Relaxed structures from a DFT study of these cases:
- C on Si's site with added H near the interface of SiO2 on Si0.75Ge0.25(001) strained to Si
- C on Si's site near the interface of SiO2 on Si0.75Ge0.25(001) strained to Si

They can include metastable forms and reference structures, such as a clean host or a free molecule. Learned potentials proposed many of the starting structures, and made any amorphous part.

A periodic cell (CGe20H7O69Si112, net moment 1 μB), relaxed in r2SCAN:
209
Lattice="10.8886 0 0 0 10.8886 0 0.5327 0.1803 30.2467" pbc="T T T"
O 2.837 8.206 0.156
O 8.345 2.723 0.258
Si 4.422 4.119 0.637
Si 1.677 7.11 0.596
Si 3.956 9.327 0.638
Si 1.298 1.29 0.712
Si 7.269 1.573 0.764
Si 7.475 7.386 0.774
Si 9.164 9.112 0.757
Si 9.458 3.792 0.851
Si 2.833 5.424 1.847
Si 2.845 0.052 1.976
Si 8.344 5.538 1.989
Si 0.122 8.216 1.968
Si 5.602 8.215 1.954
Si 5.703 2.78 2.056
Si 8.312 10.862 2.1
Si 0.067 2.618 2.186
Si 4.236 1.419 3.33
Si 1.523 4.085 3.324
Si 4.224 6.785 3.265
Si 7.016 4.16 3.408
Si 9.732 6.83 3.386
Si 1.491 9.566 3.35
Si 6.875 9.566 3.417
Si 9.631 1.29 3.527
Si 2.902 2.78 4.718
Si 2.894 8.186 4.66
Si 8.33 8.213 4.721
Ge 5.534 0.044 4.796
Si 8.332 2.77 4.79
Ge 0.172 5.435 4.768
Ge 5.554 5.461 4.754
Ge 0.146 10.836 4.847
Ge 1.572 6.85 6.15
Ge 6.982 6.853 6.141
Si 4.182 9.516 6.139
Ge 1.542 1.414 6.151
Ge 6.952 1.428 6.194
Si 4.214 4.095 6.175
Si 9.684 4.088 6.176
Si 9.633 9.508 6.214
Si 0.155 2.764 7.545
Si 8.322 5.441 7.534
Si 0.138 8.169 7.542
Si 5.592 8.216 7.512
Si 2.871 10.892 7.528
Si 5.574 2.778 7.572
Si 2.911 5.47 7.573
Si 8.322 10.927 7.58
Si 4.204 1.396 8.879
Si 9.658 1.461 8.93
Si 1.53 4.088 8.906
Si 6.971 4.103 8.937
Si 9.67 6.804 8.89
Si 4.294 6.851 8.915
Si 1.505 9.536 8.881
Si 6.94 9.549 8.905
Si 2.923 8.227 10.231
Si 8.305 8.161 10.233
Si 2.902 2.758 10.279
Ge 11.003 5.407 10.288
Ge 5.549 10.929 10.276
Ge 11.024 10.926 10.251
Si 8.329 2.818 10.371
Ge 5.637 5.466 10.361
Ge 1.607 6.784 11.586
Si 9.608 9.544 11.567
Ge 1.547 1.393 11.685
Ge 6.914 1.419 11.726
Si 4.231 4.08 11.716
Si 4.189 9.582 11.685
Si 9.662 4.168 11.833
Ge 7.071 6.835 11.811
Si 0.266 8.304 12.721
Si 5.556 8.226 13
Si 8.227 10.788 13
Si 11.031 2.716 13.054
Si 2.888 5.426 13.085
Si 2.882 10.926 13.127
Si 5.558 2.795 13.172
Si 8.43 5.545 13.394
Si 9.593 1.28 14.248
H 10.038 7.226 14.189
Si 1.441 9.455 14.298
Si 1.446 4.113 14.426
Si 4.253 6.878 14.372
Si 6.941 9.411 14.444
Si 4.192 1.421 14.551
Si 6.963 4.127 14.559
C 9.367 6.567 14.793
Si 10.858 10.713 15.565
Si 8.335 2.591 15.724
Si 2.768 8.132 15.69
Ge 10.825 5.457 15.785
Si 8.338 7.937 15.759
Si 2.962 2.963 15.922
Ge 5.706 5.718 15.876
Ge 5.569 10.843 15.872
O 1.019 0.83 16.325
Si 10.018 3.582 16.999
Si 9.395 9.612 17.029
Si 7.259 1.069 17.134
Si 4.124 4.57 17.075
Si 1.689 6.561 17.073
Si 3.935 9.572 17.087
Si 0.771 1.978 17.439
O 2.285 2.578 17.428
Ge 6.917 7.139 17.508
O 8.295 10.74 17.55
O 2.872 5.533 17.572
H 3.031 10.523 17.791
O 4.95 3.928 18.332
O 6.763 1.944 18.43
H 9.602 3.902 18.376
O 1.06 7.182 18.44
O 9.956 8.915 18.407
Si 5.33 8.543 18.608
O 11.15 1.213 18.769
Si 6.263 3.349 19.08
O 7.489 4.422 19.13
O 9.55 6.364 19.184
Si 10.584 7.626 19.174
Si 7.965 5.971 19.375
O 5.911 9.837 19.46
O 4.747 7.504 19.751
Si 10.876 1.22 20.356
O 5.798 3.065 20.587
O 9.285 1.156 20.714
O 10.987 8.102 20.666
O 0.626 2.579 20.918
O 4.601 0.758 21.025
O 7.72 6.278 20.964
Si 5.606 10.386 20.961
O 0.656 10.749 20.952
O 3.217 2.946 21.248
Si 4.542 7.639 21.359
Si 4.675 2.316 21.466
O 1.554 4.947 21.64
Si 10.893 9.415 21.607
O 6.998 10.88 21.592
O 3.015 7.238 21.702
Si 8.558 0.237 21.848
Si 1.743 3.327 21.805
O 4.906 9.167 21.777
O 9.314 9.694 21.871
O 5.499 6.644 22.191
Si 6.994 6.079 22.404
Si 2.304 6.056 22.548
O 6.967 4.52 22.859
O 5.183 2.506 22.995
O 0.764 9.151 22.999
O 8.725 0.959 23.276
O 1.488 2.811 23.313
O 3.452 5.233 23.341
O 7.684 6.935 23.597
O 1.326 6.686 23.662
Si 6.181 3.477 23.829
H 1.941 3.227 24.054
Si 0.643 8.055 24.177
O 9.994 7.743 24.47
Si 8.086 1.201 24.732
O 7.184 2.544 24.683
O 5.322 4.348 24.89
Si 3.908 5.117 24.877
Si 8.565 7.202 24.929
O 7.195 10.788 25.151
O 2.736 4.214 25.55
O 4.048 6.576 25.544
O 1.333 8.613 25.51
O 9.319 1.447 25.749
O 8.73 5.802 25.744
O 7.934 8.343 25.903
O 5.425 8.84 25.959
H 2.823 10.583 26.069
Si 6.879 9.549 26.157
O 0.758 2.696 26.405
Si 4.532 7.662 26.647
Si 2.13 9.432 26.654
Si 10.152 2.241 26.878
Si 2.036 3.574 26.858
O 9.353 3.614 27.23
Si 8.975 5.195 27.226
O 3.228 8.39 27.279
O 3.127 2.627 27.579
O 5.302 4.161 27.653
O 6.936 10.184 27.655
O 1.64 4.792 27.833
O 5.393 6.841 27.758
O 1.088 9.968 27.774
O 10.193 6.038 27.919
O 5.385 1.456 27.971
O 10.342 1.195 28.107
O 7.609 5.386 28.061
Si 4.581 2.829 28.252
Si 6.025 5.46 28.329
Si 6.172 0.245 28.722
Si 0.588 5.553 28.791
Si 11.029 10.781 28.802
O 9.927 9.76 29.423
O 1.39 6.761 29.509
O 5.122 10.213 29.546
H 7.726 7.327 29.586
O 7.242 0.954 29.699
O 4.437 3.126 29.841
O 10.924 4.487 29.864
O 5.771 5.381 29.936
H 2.357 2.427 29.983
O 0.981 0.362 30.097

A periodic cell (CGe20H7O69Si112, charge -1), relaxed in r2SCAN:
209
Lattice="10.8886 0 0 0 10.8886 0 0.5327 0.1803 30.2467" pbc="T T T"
O 8.301 2.726 0.247
O 2.787 8.215 0.154
Si 4.377 4.121 0.637
Si 1.631 7.114 0.596
Si 3.918 9.332 0.628
Si 1.264 1.301 0.712
Si 9.124 9.124 0.75
Si 7.227 1.577 0.762
Si 9.416 3.798 0.836
Si 7.427 7.402 0.764
Si 2.785 5.427 1.848
Si 2.807 0.06 1.971
Si 8.295 5.547 1.971
Si 0.069 8.218 1.973
Si 5.553 8.222 1.953
Si 5.657 2.783 2.058
Si 8.265 10.868 2.101
Si 10.905 2.623 2.179
Si 4.184 1.427 3.338
Si 1.466 4.091 3.327
Si 4.17 6.794 3.267
Si 1.44 9.576 3.346
Si 6.969 4.175 3.402
Si 9.661 6.835 3.392
Si 6.818 9.578 3.419
Si 9.579 1.303 3.528
Si 2.841 2.785 4.727
Si 2.833 8.194 4.663
Si 8.254 8.221 4.735
Ge 5.475 0.048 4.806
Si 8.278 2.785 4.791
Ge 0.103 5.437 4.771
Ge 5.501 5.47 4.754
Ge 0.093 10.845 4.848
Ge 1.493 6.863 6.147
Ge 1.48 1.421 6.169
Ge 6.892 1.447 6.191
Si 4.156 4.109 6.175
Si 9.622 4.092 6.197
Ge 6.891 6.873 6.17
Si 4.109 9.528 6.153
Si 9.568 9.522 6.213
Si 8.258 5.465 7.54
Si 10.958 8.189 7.549
Si 8.255 0.054 7.577
Si 5.512 2.789 7.575
Si 10.978 2.758 7.577
Si 2.827 5.474 7.559
Si 5.476 8.224 7.559
Si 2.804 10.899 7.556
Si 4.148 1.409 8.896
Si 1.488 4.086 8.919
Si 6.903 4.129 8.931
Si 9.609 6.823 8.901
Si 1.423 9.55 8.914
Si 6.863 9.577 8.897
Si 9.592 1.443 8.964
Si 4.12 6.867 8.957
Si 8.234 8.206 10.217
Si 2.852 2.756 10.315
Ge 10.973 5.426 10.277
Ge 5.501 5.469 10.315
Si 2.739 8.22 10.344
Ge 5.486 10.943 10.299
Ge 10.953 10.915 10.318
Si 8.271 2.847 10.363
Si 9.529 9.53 11.634
Ge 1.481 1.412 11.734
Ge 6.854 1.48 11.716
Ge 6.901 6.88 11.688
Si 4.093 9.6 11.693
Si 4.166 4.105 11.751
Si 9.628 4.198 11.801
Ge 1.368 6.814 11.777
Si 5.483 8.27 12.996
Si 8.188 10.889 12.989
Si 11.021 2.799 13.11
Si 2.827 5.443 13.137
Si 10.64 8.066 13.074
Si 5.554 2.851 13.201
Si 8.369 5.718 13.164
Si 2.783 10.883 13.173
C 9.309 7.119 14.131
Si 9.62 1.305 14.271
Si 1.337 9.301 14.322
Si 4.241 6.885 14.391
Si 6.839 9.559 14.391
Si 7.089 4.208 14.526
Si 4.182 1.428 14.579
Si 1.515 4.087 14.554
H 9.97 6.518 14.81
Si 8.358 8.167 15.476
Si 10.931 10.726 15.56
Si 8.436 2.647 15.773
Ge 5.787 5.735 15.834
Si 2.738 8.056 15.76
Ge 5.557 10.903 15.914
Si 3.044 2.964 15.971
Ge 11.09 5.345 16.078
O 1.178 0.766 16.292
Si 9.463 9.628 16.958
Si 7.344 1.071 17.14
Si 10.184 3.454 17.131
Si 4.29 4.555 17.11
Si 3.962 9.532 17.078
Si 1.904 6.396 17.267
Ge 7.09 7.171 17.37
Si 0.911 1.849 17.472
O 2.403 2.51 17.47
O 8.356 10.717 17.541
O 3.235 5.593 17.829
H 3.094 10.42 17.903
O 5.151 3.801 18.268
O 10.039 8.812 18.269
O 6.957 1.881 18.517
H 9.745 3.672 18.527
Si 5.452 8.518 18.528
O 1.243 7.149 18.572
O 0.503 1.012 18.807
Si 6.445 3.312 19.082
O 7.63 4.424 19.093
Si 10.7 7.607 19.142
O 9.682 6.333 19.207
Si 8.087 5.981 19.313
O 5.988 9.844 19.38
O 4.915 7.487 19.713
Si 11.014 1.183 20.359
O 5.943 3.098 20.595
O 11.013 8.161 20.638
O 9.409 1.151 20.683
O 0.741 2.584 20.852
O 7.775 6.283 20.909
Si 5.684 10.408 20.868
O 4.694 0.793 20.954
O 0.754 10.766 21.092
O 3.334 2.99 21.191
Si 4.644 7.659 21.302
Si 4.784 2.343 21.42
O 7.076 10.906 21.502
O 1.647 4.961 21.592
Si 10.936 9.417 21.639
Si 1.85 3.341 21.738
O 3.114 7.248 21.655
O 4.976 9.201 21.702
Si 8.625 0.263 21.802
O 9.36 9.715 21.898
O 5.582 6.692 22.19
Si 7.073 6.103 22.359
Si 2.401 6.067 22.498
O 7.023 4.555 22.862
O 5.253 2.52 22.968
O 0.767 9.105 23.042
O 8.733 1.007 23.23
O 1.598 2.814 23.246
O 3.536 5.242 23.312
O 7.788 6.958 23.547
O 1.421 6.667 23.632
Si 6.23 3.502 23.813
H 2.034 3.245 23.988
Si 0.706 7.995 24.2
O 10.087 7.619 24.564
Si 8.111 1.219 24.695
O 7.226 2.572 24.683
O 5.357 4.348 24.888
Si 3.949 5.125 24.859
Si 8.597 7.188 24.926
O 7.217 10.807 25.124
O 2.758 4.24 25.53
O 4.076 6.581 25.54
O 1.409 8.563 25.524
O 9.354 1.436 25.71
O 8.639 5.788 25.76
O 7.981 8.374 25.861
O 5.463 8.834 25.929
Si 6.908 9.564 26.126
H 2.821 10.588 26.091
O 0.764 2.719 26.365
Si 4.574 7.664 26.636
Si 2.16 9.414 26.671
Si 10.169 2.236 26.844
Si 2.041 3.595 26.827
O 9.35 3.595 27.206
Si 8.952 5.172 27.224
O 3.288 8.402 27.295
O 3.118 2.637 27.554
O 6.93 10.196 27.63
O 5.297 4.16 27.651
O 5.442 6.838 27.739
O 1.631 4.796 27.82
O 1.095 9.926 27.784
O 10.181 6.027 27.883
O 5.36 1.451 27.965
O 10.372 1.183 28.067
O 7.616 5.335 28.115
Si 4.565 2.83 28.244
Si 6.027 5.448 28.34
Si 6.152 0.238 28.709
Si 0.566 5.548 28.775
Si 11.031 10.768 28.789
O 9.908 9.773 29.415
O 1.354 6.76 29.501
O 5.102 10.197 29.527
H 7.669 7.356 29.575
O 7.212 0.95 29.693
O 4.406 3.129 29.83
O 10.883 4.485 29.841
O 5.729 5.386 29.938
H 2.317 2.447 29.986
O 0.975 0.362 30.082

A periodic cell (CGe20H7O69Si112, charge +1), relaxed in HSE06:
209
Lattice="10.8886 0 0 0 10.8886 0 0.5327 0.1803 30.2467" pbc="T T T"
O 2.806 8.198 0.191
O 8.309 2.721 0.283
Si 4.395 4.121 0.639
Si 1.65 7.099 0.615
Si 1.278 1.275 0.721
Si 3.931 9.318 0.651
Si 7.236 1.569 0.776
Si 7.449 7.387 0.791
Si 9.142 9.114 0.766
Si 9.43 3.787 0.856
Si 2.81 5.42 1.863
Si 2.812 0.036 1.99
Si 8.311 5.532 1.994
Si 0.083 8.201 1.985
Si 5.572 8.207 1.966
Si 5.663 2.772 2.063
Si 8.277 10.857 2.11
Si 0.038 2.606 2.185
Si 4.192 1.414 3.339
Si 1.488 4.075 3.325
Si 4.187 6.784 3.275
Si 6.979 4.158 3.407
Si 9.678 6.821 3.403
Si 1.452 9.555 3.357
Si 6.835 9.563 3.423
Si 9.594 1.29 3.529
Si 2.855 2.772 4.726
Si 2.85 8.178 4.665
Si 8.271 8.207 4.733
Ge 5.486 0.033 4.801
Si 8.293 2.769 4.786
Ge 0.124 5.413 4.769
Ge 5.514 5.455 4.755
Ge 0.101 10.828 4.848
Ge 1.514 6.842 6.141
Si 4.123 9.513 6.149
Ge 1.489 1.406 6.161
Ge 6.907 1.429 6.182
Si 4.169 4.094 6.171
Si 9.639 4.07 6.191
Ge 6.906 6.859 6.163
Si 9.58 9.505 6.211
Si 8.278 5.448 7.522
Si 5.493 8.21 7.549
Si 10.972 8.165 7.53
Si 2.813 10.882 7.541
Si 10.985 2.732 7.574
Si 5.526 2.774 7.559
Si 2.849 5.46 7.557
Si 8.264 10.922 7.568
Si 4.157 1.395 8.869
Si 1.496 4.073 8.896
Si 6.926 4.109 8.902
Si 9.618 6.812 8.881
Si 1.437 9.521 8.888
Si 6.876 9.56 8.89
Si 9.598 1.41 8.96
Si 4.148 6.855 8.951
Si 8.25 8.187 10.203
Si 2.862 2.746 10.274
Si 8.272 2.824 10.34
Ge 10.982 5.416 10.253
Ge 5.553 5.462 10.294
Si 2.76 8.213 10.323
Ge 5.489 10.93 10.273
Ge 10.949 10.851 10.299
Ge 1.494 1.363 11.657
Ge 6.85 1.46 11.695
Si 4.197 4.091 11.686
Ge 1.379 6.811 11.745
Ge 6.949 6.867 11.7
Si 9.532 9.476 11.655
Si 4.109 9.589 11.675
Si 9.627 4.185 11.76
Si 10.976 2.706 12.999
Si 5.502 8.262 12.974
Si 8.172 10.857 12.965
Si 2.903 5.476 13.05
Si 10.67 8.021 13.112
Si 2.783 10.88 13.134
Si 5.542 2.847 13.165
Si 8.41 5.682 13.189
Si 9.597 1.277 14.237
Si 1.574 3.995 14.286
C 9.408 7.014 14.257
Si 1.327 9.345 14.306
Si 4.267 6.886 14.378
Si 6.847 9.534 14.384
Si 4.152 1.437 14.531
Si 7.043 4.216 14.492
H 10.075 6.404 14.891
Si 8.366 8.14 15.526
Si 10.906 10.748 15.559
Si 8.36 2.629 15.682
Si 2.793 8.142 15.696
Ge 5.798 5.757 15.839
Ge 5.54 10.914 15.886
Si 3.038 2.985 16.001
Ge 0.587 4.988 16.092
O 1.1 0.862 16.28
Si 9.435 9.663 16.964
Si 7.298 1.098 17.122
Si 10.034 3.465 17.086
Si 4.285 4.601 17.114
Si 3.968 9.576 17.099
Si 1.97 6.578 17.228
Ge 7.064 7.191 17.408
Si 0.852 1.905 17.484
O 2.333 2.578 17.473
O 8.322 10.758 17.498
O 3.189 5.645 17.776
H 3.049 10.466 17.858
O 5.105 3.854 18.289
O 9.984 8.857 18.278
H 9.69 3.889 18.449
O 6.922 1.947 18.461
O 1.142 7.197 18.46
Si 5.434 8.558 18.569
O 0.361 1.114 18.79
Si 6.402 3.345 19.096
O 7.592 4.452 19.094
Si 10.641 7.654 19.146
O 9.643 6.368 19.18
Si 8.055 5.999 19.359
O 5.969 9.878 19.398
O 4.889 7.513 19.717
Si 10.969 1.235 20.385
O 5.909 3.092 20.59
O 11.026 8.19 20.61
O 9.381 1.207 20.737
O 0.741 2.623 20.833
O 7.783 6.285 20.941
Si 5.671 10.425 20.904
O 4.675 0.8 20.971
O 0.739 10.791 21.024
O 3.315 2.998 21.202
Si 4.635 7.666 21.323
Si 4.759 2.347 21.445
O 7.069 10.916 21.512
O 1.641 4.98 21.607
O 3.11 7.248 21.65
Si 10.938 9.451 21.62
O 4.967 9.206 21.711
Si 8.611 0.275 21.838
Si 1.838 3.364 21.759
O 9.361 9.733 21.849
O 5.59 6.701 22.178
Si 7.069 6.105 22.399
Si 2.39 6.088 22.523
O 7.001 4.555 22.869
O 5.244 2.524 22.974
O 0.775 9.146 23.009
O 1.563 2.814 23.244
O 8.727 0.968 23.276
O 3.516 5.265 23.335
O 1.4 6.716 23.62
O 7.783 6.955 23.574
Si 6.217 3.501 23.831
H 1.966 3.23 24.011
Si 0.698 8.052 24.19
O 10.072 7.697 24.528
Si 8.096 1.213 24.737
O 7.216 2.566 24.679
O 5.334 4.341 24.892
Si 3.929 5.123 24.883
Si 8.611 7.214 24.944
O 7.196 10.812 25.163
O 2.735 4.234 25.535
O 1.406 8.627 25.497
O 4.071 6.573 25.56
O 9.336 1.448 25.74
O 8.708 5.817 25.769
O 7.975 8.383 25.875
O 5.457 8.822 25.958
H 2.836 10.617 26.122
Si 6.894 9.561 26.157
O 0.763 2.705 26.385
Si 4.557 7.659 26.658
Si 2.158 9.439 26.675
Si 2.035 3.587 26.842
Si 10.165 2.241 26.87
O 9.361 3.61 27.221
Si 8.97 5.188 27.238
O 3.263 8.4 27.289
O 3.125 2.644 27.563
O 5.313 4.15 27.667
O 6.918 10.189 27.659
O 1.622 4.785 27.832
O 5.409 6.829 27.767
O 1.084 9.936 27.783
O 10.185 6.029 27.93
O 5.355 1.448 28
O 10.361 1.184 28.088
O 7.613 5.364 28.088
Si 4.567 2.832 28.258
Si 6.029 5.447 28.344
Si 6.15 0.237 28.736
Si 0.576 5.537 28.8
Si 11.028 10.768 28.798
O 9.92 9.764 29.438
O 1.379 6.734 29.531
H 7.697 7.326 29.606
O 5.112 10.199 29.567
O 7.214 0.947 29.716
O 4.398 3.144 29.841
O 10.899 4.481 29.874
O 5.758 5.374 29.948
H 2.365 2.413 30.011
O 0.976 0.356 30.091

A periodic cell (CGe20H7O69Si112, charge +1), relaxed in HSE06:
209
Lattice="10.8886 0 0 0 10.8886 0 0.5327 0.1803 30.2467" pbc="T T T"
O 2.844 8.176 0.175
O 8.348 2.7 0.279
Si 4.443 4.118 0.648
Si 1.688 7.082 0.61
Si 3.958 9.302 0.646
Si 1.31 1.254 0.716
Si 7.272 1.556 0.779
Si 7.495 7.359 0.78
Si 9.177 9.092 0.76
Si 9.469 3.762 0.857
Si 2.852 5.406 1.857
Si 5.615 8.185 1.941
Si 8.356 5.506 1.988
Si 0.126 8.181 1.976
Si 2.843 10.898 1.986
Si 5.708 2.756 2.064
Si 8.319 10.835 2.099
Si 0.083 2.586 2.18
Si 4.244 1.378 3.323
Si 1.545 4.045 3.312
Si 4.242 6.76 3.259
Si 7.035 4.129 3.402
Si 9.741 6.782 3.387
Si 1.5 9.522 3.352
Si 6.886 9.527 3.403
Si 9.647 1.256 3.516
Si 2.909 8.146 4.65
Si 2.913 2.735 4.704
Ge 5.569 5.427 4.737
Si 8.331 8.167 4.7
Si 8.351 2.733 4.772
Ge 0.188 5.376 4.758
Ge 0.152 10.793 4.835
Ge 5.543 10.885 4.783
Ge 1.557 1.364 6.134
Si 4.234 4.05 6.142
Ge 1.588 6.798 6.124
Ge 6.983 6.816 6.133
Si 4.191 9.469 6.131
Ge 6.974 1.384 6.163
Si 9.71 4.019 6.173
Si 9.639 9.45 6.181
Si 5.59 2.732 7.529
Si 2.929 5.412 7.534
Si 8.351 5.402 7.491
Si 0.149 8.117 7.5
Si 5.578 8.163 7.516
Si 2.879 10.841 7.511
Si 8.332 10.863 7.536
Si 0.168 2.676 7.554
Si 4.22 1.354 8.837
Si 1.51 9.467 8.848
Si 9.69 1.314 8.927
Si 1.565 4.029 8.862
Si 7.008 4.053 8.862
Si 4.268 6.788 8.912
Si 9.692 6.76 8.852
Si 6.944 9.516 8.867
Si 2.931 2.705 10.242
Ge 11.055 5.365 10.222
Si 8.329 8.144 10.168
Si 2.868 8.152 10.231
Ge 5.547 10.886 10.241
Si 8.351 2.728 10.259
Ge 5.671 5.402 10.289
Ge 11.042 10.768 10.305
Ge 1.585 1.319 11.638
Ge 6.932 1.402 11.647
Ge 1.548 6.746 11.645
Si 4.162 9.529 11.618
Si 4.29 4.024 11.652
Si 9.714 4.04 11.667
Ge 7.101 6.803 11.697
Si 9.643 9.346 11.659
Si 5.535 8.163 12.891
Si 8.302 10.825 12.9
Si 11.087 2.667 12.986
Si 2.976 5.383 13.001
Si 5.622 2.781 13.137
Si 8.596 5.519 13.117
Si 10.881 7.856 13.055
Si 2.854 10.821 13.11
C 9.879 6.576 14.136
Si 9.609 1.304 14.213
Si 6.838 9.553 14.199
Si 1.625 3.993 14.31
Si 4.257 6.885 14.325
Si 1.328 9.37 14.284
Si 7.07 4.231 14.435
Si 4.241 1.357 14.521
H 9.252 7.194 14.791
Ge 11.054 5.487 15.44
Si 8.386 2.714 15.626
Si 2.813 8.205 15.634
Si 10.828 10.743 15.562
Ge 5.749 5.744 15.793
Si 3.055 2.918 15.917
Ge 5.681 10.872 15.986
Si 7.612 8.775 16.16
O 0.961 0.87 16.337
Si 10.102 3.752 16.805
Si 1.706 6.622 16.923
Si 4.138 4.63 17.025
Si 3.913 9.651 17.076
Si 7.337 1.329 17.168
Si 9.307 9.961 17.173
Si 0.766 2.074 17.408
O 2.313 2.583 17.386
O 2.861 5.583 17.446
Ge 6.709 7.169 17.588
H 2.99 10.658 17.658
O 8.505 0.364 17.803
H 9.624 4.249 18.109
O 0.944 7.223 18.227
O 6.656 2.184 18.357
O 4.91 4.17 18.381
O 9.881 9.014 18.362
Si 5.142 8.583 18.71
O 11.127 1.4 18.771
Si 6.208 3.543 19.103
O 7.469 4.575 19.136
Si 10.568 7.728 19.083
O 9.501 6.503 19.177
Si 7.946 6.106 19.427
O 5.833 9.853 19.493
O 4.551 7.599 19.866
Si 10.877 1.334 20.366
O 11.083 8.216 20.526
O 5.762 3.19 20.589
O 9.298 1.25 20.752
O 0.621 2.681 20.949
O 0.672 10.846 20.905
O 4.625 0.847 21.012
O 7.689 6.395 20.999
Si 5.596 10.453 20.992
O 3.204 3.011 21.27
Si 4.667 2.399 21.472
Si 4.485 7.743 21.488
Si 10.929 9.484 21.527
O 7.022 10.921 21.546
O 1.559 5.025 21.693
Si 8.578 0.265 21.833
Si 1.742 3.404 21.846
O 9.34 9.728 21.752
O 2.98 7.348 21.882
O 4.892 9.271 21.853
O 5.493 6.748 22.248
Si 6.983 6.168 22.453
Si 2.277 6.113 22.651
O 6.951 4.603 22.872
O 0.758 9.168 22.923
O 5.197 2.565 22.987
O 8.733 0.894 23.299
O 1.489 2.864 23.339
O 3.433 5.276 23.404
O 7.711 6.999 23.626
O 1.262 6.723 23.737
Si 6.196 3.523 23.83
H 1.944 3.255 24.09
Si 0.634 8.148 24.17
O 9.986 7.889 24.51
O 7.216 2.569 24.629
Si 8.08 1.204 24.736
O 5.331 4.36 24.907
Si 3.912 5.117 24.928
Si 8.586 7.274 24.963
O 7.157 10.823 25.179
O 1.379 8.767 25.437
O 2.749 4.19 25.575
O 4.05 6.567 25.6
O 9.306 1.46 25.753
O 8.788 5.869 25.753
O 7.918 8.384 25.936
O 5.409 8.847 25.987
Si 6.852 9.577 26.181
H 2.877 10.664 26.157
O 0.754 2.683 26.418
Si 4.516 7.675 26.685
Si 2.145 9.498 26.657
Si 10.141 2.249 26.882
Si 2.026 3.563 26.876
O 9.356 3.637 27.209
Si 8.979 5.218 27.225
O 3.199 8.408 27.275
O 3.111 2.631 27.617
O 5.278 4.176 27.67
O 6.91 10.203 27.676
O 1.614 4.792 27.824
O 5.366 6.857 27.806
O 1.065 9.988 27.758
O 5.372 1.472 28.002
O 7.588 5.399 28.017
O 10.176 6.039 27.97
O 10.315 1.2 28.111
Si 4.568 2.842 28.275
Si 6.016 5.468 28.338
Si 6.151 0.256 28.746
Si 0.582 5.536 28.81
Si 11.012 10.786 28.798
O 9.932 9.751 29.433
O 1.399 6.725 29.536
H 7.761 7.287 29.594
O 5.106 10.218 29.567
O 7.225 0.947 29.725
O 4.431 3.142 29.86
O 10.935 4.458 29.875
O 5.805 5.366 29.949
H 2.414 2.383 30.01
O 0.971 0.362 30.088
